Crystal  Symmetry  Case  Method  Remark  γ_surf [J m⁻²]
Y₃Se₂  No. 62  (101) surface plane  r2SCAN  -  0.85
SmBi₃O₆  No. 146  (0001) surface plane  r2SCAN  -  0.36
inverse spinel nickel gallium oxide  No. 74  (121) surface plane  r2SCAN+U  -  1.68
CaThMn4Ge4  Cmmm  (310) surface  r2SCAN  -  1.17
Pd₂PtCd  No. 65  (131) surface plane  r2SCAN  -  1.52
AgCuZnGeTe4  I-4  (213) surface  r2SCAN  -  0.37
Ca₃YPt₄  No. 139  (116) surface plane  r2SCAN  -  1.02
BiScO₄  No. 109  (110) surface plane  r2SCAN  -  1.16
WC-type ZrSe  -  (21-30) surface plane  PBEsol  -  1.70
pyrochlore lanthanum hafnium oxide  No. 227  (110) surface plane  r2SCAN  -  1.42
potassium nickel(IV) periodate  No. 149  (11-22) surface plane, spin polarization neglected  r2SCAN+U  -  0.64
K₂Zn₃Te₄  No. 72  (011) surface plane  r2SCAN+rVV10  -  0.36
LaPt2Al2  I4/mmm  (105) surface  r2SCAN  -  1.40
NiPdSi2  P21/m  (011) surface, no spin  r2SCAN  -  1.42
CuPt-ordered Ga₂AsP  No. 160  (11-26) surface plane  r2SCAN  -  0.97
VBe4  I4/mmm  (105) surface  r2SCAN  perhaps lowered by a distortion  2.40
Cu₂Al₂Se₃S  No. 5  (101) surface plane  r2SCAN  -  0.55
Cu₂SnTe₃  No. 44  (011) surface plane  r2SCAN  -  0.36
Lu₂ZrO₅  No. 1  (001) surface plane  r2SCAN  may be polar  1.04
CsI₅  No. 63  (023) surface plane  r2SCAN+rVV10  -  0.20
Ti3GaC  Cmcm  (021) surface  r2SCAN  -  2.39
Tb₂Zn₂Ga₃  No. 63  (151) surface plane  r2SCAN  -  1.19
KGdMo2O8  P-1  (001) surface  r2SCAN  -  0.24
BaPt  No. 194  (10-12) surface plane  r2SCAN+rVV10  -  0.87
CuZn7Sn8As16  I-4  (101) surface  r2SCAN  -  0.71
rock-salt hafnium mononitride  -  (210) surface plane  r2SCAN+rVV10  -  2.66
TaW₃B₄  No. 25  (013) surface plane  PBEsol  -  3.05
Ta₆Mo  No. 12  (100) surface plane  r2SCAN+rVV10  -  3.11
Zn₄Te₃Se  No. 121  (102) surface plane  r2SCAN+rVV10  -  0.46
TiMn₂ Laves phase  -  (10-11) surface plane  r2SCAN  -  2.29
α-pearl ash  -  (11-23) surface plane  r2SCAN  -  0.36
Mn₃Co  No. 63  (010) surface plane  r2SCAN  -  1.88